According to HISS, a HgCd2Se2Te(010) slab (No. 8) (thickness t = 4.4 Å) has an ionization potential of 6.25 eV.
According to HISS, a TiHf2SiC4(11-20) slab (No. 156) (thickness t = 8.5 Å) has an ionization potential of 4.10 eV.